LAK on r2SCAN geometries predicts that an O atom (bonded to 1 In and 2 Ga; 3.42 Å from the defect) (the lower in coupling of 2 such) at interstitial H (charge +1; as a hydroxyl; nearest metals In at 2.6 Å, In at 2.7 Å, In at 2.7 Å, In at 3.0 Å and Ga at 3.0 Å) in amorphous In-Ga-O with In:Ga = 1:1 (remark: such values missed their lab check; a learned potential made the glass; includes a lasting rearrangement of the glass) has a quadrupole coupling C_Q of ¹⁷O of 4.11 MHz.
DFT-PBEsol gives the band of the Si-O stretch of OH bonded to Hf and Si (mixed with the motion of the slab's own bonds; one mode per cell) at the reacting site before the step O-HfCl3* + H2O → O-HfCl2(OH)* + HCl (earlier: HfCl4 binds at O-H and loses Cl as HCl) on SiO2(101) (α-cristobalite, 4.9 single silanols/nm²) (1.6 nm² cell) (remark: such values missed their lab check in r2SCAN+rVV10; less sure, as it couples to atoms that were held) a harmonic wavenumber of 807 cm-1.
CCSD(T)//ωB97X-D3(BJ) gives the gas-phase DEA pathway of H2SO4 with SO2(OH)⁻ as the ionic fragment and OH as the neutral fragment (parent molecule: sulfuric acid) (remark: not checked against measurements) a thermochemical threshold energy at 0 K of 0.61 eV.
r2SCAN ΔSCF on r2SCAN+rVV10 geometries gives a Cl atom (in ClMoO2; bonded to Mo) of the adsorbed product of the step O-H* + MoO2Cl2 → O-MoO2Cl* + HCl on Si0.5Ge0.5(100) surface with OH bound to the Si atom and H to the Ge atom of each dimer, on alternating sides of the row (coverage 0.82 per nm²) (remark: not checked against measurements; one random arrangement of the alloy; the product may have lower forms) an initial-state part of the Cl 2p3/2 shift (relative to Cl bonded to Mo in gaseous MoO2Cl2) of -0.54 eV.
r2SCAN ΔSCF on r2SCAN+rVV10 geometries predicts that a surface Ir atom (bonded to H and 9 Ir; 0.1 Å above the adsorbate-free surface's top heavy atom) beside reacted Ru(EtCp)2 (split into C14H17Ru (on Ir) and H (on Ir)) on adsorbate-free Ir (111) facet (coverage 0.98 per nm²) (remark: its lab check passed, but had no case like this; other products may be lower) has a core-level Ir 4f7/2 binding energy (from the Fermi level, calibrated to one measured line) of 60.63 eV, a core-level Ir 4f7/2 binding-energy shift (relative to the substrate's own line) of -0.18 eV, an initial-state part of the Ir 4f7/2 shift (relative to the substrate's own line) of -0.38 eV and a final-state (screening) part of the Ir 4f7/2 shift (relative to the substrate's own line) of 0.20 eV.
r2SCAN+rVV10 gives one NO molecule in organosilicate glass (SiCOH) with CH2 as a quarter of its bridges (modelled as Si32C16O48H32) (at one cell's bottleneck, in a ring of 7 Si, 1 C and 6 O atoms, centred 2.06 Å from the nearest atom of the undisturbed glass, closest contact O to H 2.13 Å, at the transition state) (remark: the glass is a bond-switching model; the search can miss sites where the gas takes an electron or reacts) a Bader charge of the molecule of -0.03 e, a share of the free molecule's spin that stays on it of 0.96, a bond length in the molecule of 1.162 Å, a largest displacement of an atom of the glass of 1.19 Å and a strain energy of the glass of 0.44 eV.
rev-vdW-DF2 predicts that SiH3(NiPr2)/NiAl(110), clean surface (coverage 1.08 per nm², intact) (remark: partly dissociated, with a bond stretched by over 18%) has a shortest bond from adsorbate Si to surface Ni of 2.31 Å.
ωB97M-V/SMD//B3LYP-D4 gives the fifth transition state in the aqueous cleavage of the Si-N bond of Si(NH2)2F-NHSiH3 (a cluster model of silicon nitride) by water (helped by H2SO4) (3 further explicit waters, etchant at 1 mol/L, its parts already together, associative path; at this point: 2 H transfers) a Si-N Wiberg bond order (bond to the leaving group) of 0.59, an intrinsic atomic orbital charge on the central Si of 1.78 e and an intrinsic atomic orbital charge on the leaving N of -1.14 e.
RPBE gives a single Rh adatom on Cu(100) (remark: the same calculation in r2SCAN+rVV10 missed its lab check on barriers) a hopping diffusion barrier in the easiest direction of 0.873 eV and a barrier for exchange with a surface atom of 0.690 eV.
PBE0-D3(BJ)/SMD//B3LYP-D4 gives the aqueous cleavage of the Zn-O bond of Zn(OH)(H2O)2-OSn(OH)3 (a cluster model of an oxide of In, Ga, Zn or Sn, such as IGZO or ITO) by acid hydrolysis with H3O⁺ (3 further explicit waters, etchant at 1 mol/L, hydrolysis) (remark: this method missed its lab check; a structure keeps a stray imaginary mode; the metal has fewer neighbors than in many solids, so may react far more easily than its film; the metal may hold too few waters; ωB97M-V's barriers on metals are below measured ones; forms with a further bridge, which can be much lower, were left out) a Gibbs energy barrier at 25 °C (largest rise from the reactants or any minimum reached first) of 30.7 kJ/mol and a log10 of the Eyring rate per bond in s⁻¹ (25 °C, 1 mol/L of etchant) of 7.4.
ωB97M-V/SMD//B3LYP-D4 gives the first-formed intermediate of the aqueous etch step in which H2O, with the help of H3PO4, breaks the Si-N bond of Si(NH2)3-N(SiH3)2 (a cluster representing silicon nitride) (3 further explicit waters, etchant at 1 mol/L, associative path; at this point: adduct) a Si-N Wiberg bond order (bond to the leaving group) of 0.67, an intrinsic atomic orbital charge on the central Si of 1.71 e, an intrinsic atomic orbital charge on the leaving N of -1.34 e and a Si-O Wiberg bond order (new bond) of 0.42.
LAK on r2SCAN geometries gives an In atom (with a share of the trapped electrons; neighbours O at 2.09, 2.22, 2.27, 2.39 and 2.43 Å; nearest metal In at 2.84 Å; 3.17 Å from the defect) at interstitial H (charge -1; as a hydroxyl; nearest metals Ga at 2.3 Å, Ga at 2.3 Å, Zn at 2.4 Å, Zn at 2.5 Å and In at 3.2 Å) in a-InGaZnO4 cooled at a rate of 270 × 10¹² K/s (remark: such values missed their lab check, which had only other elements; a learned potential made the glass; metals trap two of the electrons, and in HSE06 such forms are almost never as stable as charge +1; includes a lasting rearrangement of the glass) a quadrupole coupling C_Q of ¹¹⁵In of -344 MHz and a field-gradient asymmetry η of 0.42.
DFT-r2SCAN gives the CsCl-type RuAl(110) / L12 Al3Sc(111) junction (listed from the bottom up, matched at 12:5 surface cells, strained by up to 1.6%, each crystal's close-packed rows turned from the last one's by 19°) (remark: an idealized interface) a net Bader charge per area of the lower RuAl of -7.8 e/nm² and a net Bader charge per area of the upper Al3Sc of 7.8 e/nm².
DFT-r2SCAN predicts that an H-occupied O vacancy in amorphous In-Zn oxide with In:Zn = 5:1 (charge -1, with H bonded to In at 1.82 Å, and 2.61 Å from the nearest O) (remark: a learned potential made the glass; this method's wavenumbers just missed their lab check) has a highest harmonic wavenumber of H of 1430 cm-1 and a Bader charge of H of -0.47 e.
HSE06 + Boltzmann transport with a constant mean free path predicts that BaCu8As4 (I4/m) (r2SCAN structure) (remark: the same calculation in r2SCAN missed its lab check; so anisotropic that a polycrystal's value can lie far from the mean) has an ordinary weak-field Hall coefficient at 295 K (negative if electron-like) (field along a) of 4.76 ×10⁻¹⁰ m³/C, an ordinary weak-field Hall coefficient at 295 K (negative if electron-like) (field along c) of 3.46 ×10⁻¹⁰ m³/C and an ordinary weak-field Hall coefficient at 295 K (negative if electron-like) (averaged over directions) of 4.33 ×10⁻¹⁰ m³/C.
r2SCAN+rVV10 gives a surface Mo atom (bonded to 10 Mo, and to 2 C of the adsorbate; level with the adsorbate-free surface's top heavy atom) beside intact adsorbed Mo(CO)6 on adsorbate-free Mo (110) facet (coverage 0.89 per nm²) (remark: partly dissociated, with a bond stretched by over 18%) a shortest bond length Mo-Mo of 2.64 Å, a longest bond length Mo-Mo of 3.34 Å, a shortest bond length Mo-C (to the adsorbate) of 2.05 Å and a longest bond length Mo-C (to the adsorbate) of 2.62 Å.